Computed values

| formula | space group | case | method | remark | orbital magnetoresistance with the field perpendicular to the current (three-axis average, field × mean free path = 100 T nm) [%] | orbital magnetoresistance with the field perpendicular to the current (three-axis average, field × mean free path = 1000 T nm) [%] | orbital LMR at B × MFP = 100 T nm (mean of three axes) [%] | orbital LMR at B × MFP = 1000 T nm (mean of three axes) [%] |
|---|---|---|---|---|---|---|---|---|
| B11 TiAu | P4/nmm | r2SCAN structure | LAK + Boltzmann transport with a constant mean free path | not checked against measurements | 0.24 | 15 | 0.091 | 3.9 |
| LaAu2 | P6/mmm, #191 | r2SCAN-relaxed structure | r2SCAN+SOC + Boltzmann transport with a constant mean free path | not checked against measurements; the lattice has imaginary phonons at 295 K in one or more functionals | 0.98 | 34 | 0.33 | 8.0 |
| LuAgPb | P-62m, #189 | r2SCAN-relaxed structure | r2SCAN+SOC + Boltzmann transport with a constant mean free path | not checked against measurements | 3.5 | 100 | 1.0 | 18 |
| Y3NiAl3Ge2 | P-62m, #189 | r2SCAN-relaxed structure | r2SCAN + Boltzmann transport with a constant mean free path | not checked against measurements | 2.2 | 51 | 0.99 | 15 |
| gamma-zirconium monohydride | P42/mmc, #131 | r2SCAN-relaxed structure | r2SCAN + Boltzmann transport with a constant mean free path | not checked against measurements | 1.1 | 38 | 0.20 | 5.6 |
| Ti2Ni-type Hf2Rh | - | r2SCAN-relaxed structure | LAK + Boltzmann transport with a constant mean free path | not checked against measurements | 2.5 | 45 | 0.58 | 6.8 |
| BaCuN | C2/c, #15 | relaxed using the r2SCAN functional, b the shortest axis and a the longest | PBEsol + Boltzmann transport with a constant mean free path | not checked against measurements; its Fermi surface is small, so slight doping could change this greatly; it has a gap, or nearly one, in some functional, so may be no metal | 5.6 | 190 | 2.1 | 18 |
| La4C5Cl2 | C2/m, #12 | relaxed using the r2SCAN functional, b the shortest axis and a the longest | HSE06 + Boltzmann transport with a constant mean free path | not checked against measurements | 5.8 | 98 | 2.9 | 38 |
| ScCd3 | P63/mmc | r2SCAN structure | r2SCAN + Boltzmann transport with a constant mean free path | not checked against measurements | 1.7 | 57 | 0.57 | 14 |
| ScCu4In | F-43m, #216 | r2SCAN-relaxed structure | r2SCAN + Boltzmann transport with a constant mean free path | not checked against measurements | 3.1 | 170 | 0.24 | 3.6 |
| ZrSb | P213, #198 | r2SCAN-relaxed structure | r2SCAN+SOC + Boltzmann transport with a constant mean free path | not checked against measurements | 1.7 | 33 | 0.16 | 2.6 |
| HfNiSi | Pnma, #62 | r2SCAN-relaxed structure, b < a < c | PBEsol + Boltzmann transport with a constant mean free path | not checked against measurements | 4.0 | 120 | 1.4 | 17 |
| YPtSn | Pnma, #62 | r2SCAN-relaxed structure, b < a < c | r2SCAN+SOC + Boltzmann transport with a constant mean free path | not checked against measurements | 3.2 | 81 | 1.3 | 22 |
| Lu2Ni2In | Cmmm, #65 | r2SCAN-optimized geometry with lattice parameters c < a < b | r2SCAN+SOC + Boltzmann transport with a constant mean free path | not checked against measurements | 1.8 | 47 | 0.64 | 14 |
| ZrCuSiP | P4/nmm | r2SCAN structure | LAK + Boltzmann transport with a constant mean free path | not checked against measurements | 2.7 | 100 | 1.6 | 52 |
| SrCu4As2 | R-3m, #166 | r2SCAN-relaxed structure | HSE06 + Boltzmann transport with a constant mean free path | not checked against measurements | 1.3 | 51 | 0.53 | 17 |
| MgRh6As4 | P-6m2, #187 | r2SCAN-relaxed structure | r2SCAN+SOC + Boltzmann transport with a constant mean free path | not checked against measurements | 3.2 | 80 | 2.0 | 26 |
| AuCu3-type YPt3 | - | r2SCAN-relaxed structure | PBEsol + Boltzmann transport with a constant mean free path | not checked against measurements | 0.88 | 26 | 0.63 | 27 |
| LaNi2Sn2 | I4/mmm, #139 | r2SCAN-relaxed structure | PBEsol + Boltzmann transport with a constant mean free path | not checked against measurements | 1.0 | 22 | 0.42 | 9.4 |
| Hf3AlN | Cmcm | r2SCAN structure, axes a < c < b | r2SCAN+SOC + Boltzmann transport with a constant mean free path | not checked against measurements | 1.7 | 56 | 0.63 | 15 |
| MgNiGe | Pnma | r2SCAN structure, axes b < a < c | LAK + Boltzmann transport with a constant mean free path | not checked against measurements | 1.8 | 40 | 0.95 | 17 |
| Y4Rh9Si5 | R-3m, #166 | r2SCAN-relaxed structure | LAK + Boltzmann transport with a constant mean free path | not checked against measurements | 3.9 | 76 | 1.7 | 32 |
| Zr6CoAs2 | P-62m, #189 | r2SCAN-relaxed structure | r2SCAN+SOC + Boltzmann transport with a constant mean free path | not checked against measurements | 1.3 | 40 | 0.77 | 21 |
| Ti2Sn3 | Cmce | r2SCAN structure, axes a < c < b | HSE06 + Boltzmann transport with a constant mean free path | not checked against measurements | 3.0 | 78 | 1.6 | 29 |